Compound  Case  Functional  Remark  Total energy referenced to the rutile polymorph [meV per formula unit]
anatase TiO2 with 1 P for Ti and 1 N for O in 16 formula units  lowest arrangement found, stress-free  PBEsol  the same calculation in r2SCAN+rVV10 missed its lab check; the rutile cell is partly reconstructed; the rutile cell can't hold a distortion that may lower it; these methods wrongly put other TiO2 phases below rutile  -64.1